ωB97M-V//ωB97X-D3(BJ) gives gaseous CBr3⁻ (anion of: tribromomethyl radical) a ground-state 2S + 1 value of 1. DFT-r2SCAN predicts that F incorporated on the O sublattice in monoclinic gallium oxide (charge +1, at a 3-fold site of O, Cs symmetry) has a shortest F–Ga bond length at the defect of 1.933 angstrom and a net spin magnetic moment of 0 Bohr magnetons. r2SCAN+rVV10 gives the etch step (*O)SiF3 + ClF3(g) → *OClF2 + SiF4(g) (ClF3 breaking the last Si-O back bond; once the site has reacted with 1 HF) on amorphous SiO₂ surface with 4.1 fluorine atoms per square nanometer (at the Si that starts bonded to F at 1.56, F at 1.57, F at 1.57 and O at 1.61 Å, whose 1.61 Å bond breaks, 1.45 nm² cell) (remark: this method missed its lab check on barriers; a lower path may exist; one patch of a glass that a learned potential made; one site of one small amorphous model; other bonds change too; the surface is metastable, as it has a lower form) an E(TS) − E(adsorbed products) of 0.55 eV. ωB97X-D3(BJ) gives gaseous Ta(O)H(OiPr)2 (name: hydridodiisopropoxooxotantalum) a Ta Hirshfeld charge of 0.76 e, a Hirshfeld net atomic charge of the lone O substituent at the central Ta of -0.42 e, a Hirshfeld net atomic charge of the lone H substituent at the central Ta of -0.14 e and a Hirshfeld charge on each isopropoxo ligand of -0.10 e. one-shot HSE06 on r2SCAN+rVV10 orbitals and geometries predicts that an unsupported (101) nanosheet comprising 8 cationic layers of orthorhombic Pca21-ZrO₂ (polar axis c, with 2 H2O taken up on each face and 1 × (H⁺ taken off on the positive face and H⁺ added on the negative face) per 37 Å² cell) (remark: not checked against measurements; sensitive to the arrangement of H; the k-mesh can miss a band edge) has an IE (positive polar face) of 7.40 eV, an ionization energy of the negative polar surface of 6.39 eV, an electron affinity of the positive polar surface of 1.84 eV, an electron affinity χ of the negatively poled surface of 0.83 eV and a computed energy band gap (counting any surface states) of 5.56 eV. DFT-HSE06 gives Lu-doped monoclinic ZrO₂ (P21/c) with Lu on 12.5% of cation sites and charge-compensating vacancies on 3.12% of O sites (stress-free, one quasi-random Zr28Lu4O62 cell) (remark: not checked against measurements) a mean high-frequency relative permittivity of 4.36. rev-vdW-DF2 predicts that the surface reaction NO_ads → N_ads + O_ads on the Si termination of PtSi(011) (cell parameters b < a < c) (remark: not checked against measurements; the surface itself rearranges) has a ΔE_rxn (species adsorbed separately) of -1.65 eV. harmonic transition-state theory on RPBE//rev-vdW-DF2 predicts that the reaction Ru(cymene)(chd)* + O* → Ru(cyclo[CH2CHCHCHCHCH])(cymene)* + OH* on Ru(10-11) (chd: 1,3-cyclohexadiene, cymene: p-cymene) has a lg(kf/s⁻¹) at 200 °C, site-normalised, unit coverages of -7.9, a lg(kf/s⁻¹) at 300 °C, site-normalised, unit coverages of -4.3, a lg(kf/s⁻¹) at 400 °C, site-normalised, unit coverages of -1.7 and a log₁₀(k_−1/s⁻¹), reverse step, per site with θ = 1 for each reacting adsorbate, T = 300 °C of -18.4. ωB97M-V//ωB97X-D3(BJ) predicts that the gas-phase dissociation Rh(allyl)(CO)2⁺ → Rh(CO)2⁺ + allyl (remark: not checked against measurements; a ground state's spin is unsure) has a fragmentation energy at 0 K of 3.21 eV. HSE06 ΔSCF on r2SCAN geometries predicts that a pair made of C incorporated on the Al sublattice and Mg incorporated on the Al sublattice in α-alumina (charge 0, atom: C with 3 O at 1.28 to 1.32 Å, part of the defect) (remark: such values missed their lab check) has a C 1s core-level shift with respect to C_Al in the +1 charge state of -0.45 eV. DFT-PBEsol predicts that HfO₂ (Pca2₁) doped with Ti at 25% of the cation sublattice (stress-free, one quasi-random Hf24Ti8O64 cell) (remark: not checked against measurements) has a Hill-averaged bulk modulus of 170 GPa and an arithmetic mean of the Voigt and Reuss shear moduli of 99 GPa. CCSD(T)//PBE0-D3(BJ) gives the gas-phase reaction Pb(OEt)2 → Pb(OEt) + OEt (remark: not checked against measurements) a BDE at 298 K of 280.4 kJ mol⁻¹.